Simulation summary

A Pt dopant on an Al site (Pt_Al) in α-Al₂O₃ (charge +2, spin 1/2, about C1 symmetry, nucleus: O with 3 Al at 1.91 to 2.10 Å and 1 Pt at 1.96 Å, 1.96 Å from the atom with the most spin) was studied in PBEsol on HSE06 geometries, where its isotropic ¹⁷O hyperfine coupling a equals -1.65 MHz, its axial ¹⁷O hyperfine coupling b (A∥ = a + 2b) equals -5.31 MHz, its quadrupole coupling eQVzz/h of ¹⁷O equals -5.92 MHz and its net spin on the atom (in its Voronoi cell) equals 0.030 electrons.
Within DD-PBE0 on HSE06 geometries, Mg on Hf's site next to Ta on Hf's site in monoclinic HfO2 (P21/c) (charge 0, spin 1/2, about C1 symmetry, nucleus: O with 3 Hf at 2.03 to 2.15 Å, 2.81 Å from the atom with the most spin) (remark: this charge is never the stable one) is found to have an isotropic ¹⁷O hyperfine coupling a of -6.48 MHz, an axial ¹⁷O hyperfine coupling b (A∥ = a + 2b) of -6.98 MHz, a quadrupole coupling eQVzz/h of ¹⁷O of -1.11 MHz and a net spin on the atom (in its Voronoi cell) of 0.039 electrons.